## HoTiGe in P4/nmm, no. 129, (001) surface plane, film thickness 7.6 Å
DFT-PBEsol results
net magnetization: 1.06 Bohr magnetons per atom

## Zr₃Fe in Cmcm, no. 63, (100) surface plane, film thickness 8.1 Å
DFT-HSE06 results
net magnetization: 0.21 Bohr magnetons per atom

## BaTiNiAs2 in I-4m2, (100) surface, 6.0 Å film
DFT-r2SCAN results
net magnetization: 0.19 Bohr magnetons per atom

## Co₄NiAl₃ in R3m, no. 160, (112̄0) surface plane, film thickness 6.5 Å
DFT-r2SCAN results
net magnetization: 0.96 Bohr magnetons per atom

## Fe2O3 in R-3c
DFT-r2SCAN results
net magnetization: 1.24 Bohr magnetons per atom
experiment: saturation moment per atom = 0.002 μB (α (hematite), in a saturating field, along perpendicular to [111], weak ferromagnetic moment of canted antiferromagnet)

## MnIr₂Al₄, (0001) slab, ≈13-Å-thick layer with the outermost Al substituted by Ga, indices in the ordered crystal's lattice basis
r2SCAN+SOC results
net magnetization: 0.46 Bohr magnetons per atom

## Fe5CoPt4 in Pmmm
OFR2 results
net magnetization: 1.73 Bohr magnetons per atom

## NaLi3NpO5 in Cm
DFT-HSE06 results
net magnetization: 0.10 Bohr magnetons per atom

## Co5Ni2 in C2/m, (001) surface, 16.2 Å film
DFT-PBEsol results
net magnetization: 1.39 Bohr magnetons per atom

## Li₂MnBr₂Cl₂ in Pmm2, no. 25
HLE16 results
net magnetization: 0.71 Bohr magnetons per atom

## V₄Pd₄AgAu₃ in C2, no. 5
DFT-PBEsol results
remark: doubtful
net magnetization: 0.01 Bohr magnetons per atom

## RuCo₂Ni₂ in C2/m, no. 12
DFT-PBEsol results
net magnetization: 0.80 Bohr magnetons per atom

## BaSr₂RhO₅ in Immm, no. 71, (010) surface plane, film thickness 11.9 Å
optPBE-vdW results
remark: doubtful: the run may have ended in a false, metastable or unconverged electronic or spin state
net magnetization: 0.00 Bohr magnetons per atom

## RhCo₄ in I4/mmm, no. 139, (001) surface plane, film thickness 8.7 Å
BEEF-vdW results
net magnetization: 1.54 Bohr magnetons per atom

## FeCo₄Ni₄ in I4/mmm, no. 139, (001) surface plane, film thickness 5.2 Å
PBEsol+SOC results
net magnetization: 1.41 Bohr magnetons per atom

## Co₃Ni₈ in C2/m, no. 12, (100) surface plane, film thickness 11.3 Å
DFT-HSE06 results
net magnetization: 1.13 Bohr magnetons per atom

## MnCo₂Al₃ in P4/mmm, no. 123
DFT (LDA) results
net magnetization: 0.30 Bohr magnetons per atom

## SmTlSe2 in R-3m
HISS results
net magnetization: 1.29 Bohr magnetons per atom

## FeIr₂ in P3̄m1, no. 164, (112̄0) surface plane, film thickness 6.7 Å
vdW-DF-cx results
net magnetization: 0.93 Bohr magnetons per atom

## Mn₂CoO₆ in C2/m, no. 12, 2D slab, number of layers: 1
DFT-r2SCAN results
remark: not the ground state
net magnetization: 0.78 Bohr magnetons per atom

## FePd₂Zn in P4/mmm, no. 123, (110) surface plane, film thickness 7.8 Å
DFT-HSE06 results
net magnetization: 0.92 Bohr magnetons per atom

## HfCrP, (001) slab, ~8 Å thick
DFT-PBEsol results
net magnetization: 0.00 Bohr magnetons per atom

## WCo in R3̄m, no. 166, (101̄0) surface plane, film thickness 5.4 Å
DFT-PBEsol results
net magnetization: 0.36 Bohr magnetons per atom

## FeCo₆Ni₂ in Immm, no. 71
DFT (LDA) results
net magnetization: 1.49 Bohr magnetons per atom